When Ba6Pt3Ag in P2_1/m is calculated with r2SCAN meta-GGA, the mean Bader basin volume (Ba) is 33.8 Å³, the mean Bader basin volume (Pt) is 44.4 Å³ and the mean Bader basin volume (Ag) is 47.7 Å³. We ran r2SCAN+rVV10 on C20H13IO2S in P-1 and found that its mean Bader basin volume (C) is 11.1 Å³, its mean Bader basin volume (H) is 6.4 Å³, its mean Bader basin volume (O) is 15.5 Å³, its mean Bader basin volume (S) is 16.4 Å³ and its mean Bader basin volume (I) is 41.9 Å³. We ran r2SCAN meta-GGA on Sc2Au in Pnma and found that its mean Bader basin volume (Sc) is 12.7 Å³ and its mean Bader basin volume (Au) is 38.4 Å³. We ran r2SCAN meta-GGA on Hf3IrSi3 in C2/m and found that its mean Bader basin volume (Hf) is 14.4 Å³, its mean Bader basin volume (Ir) is 21.5 Å³ and its mean Bader basin volume (Si) is 17.1 Å³.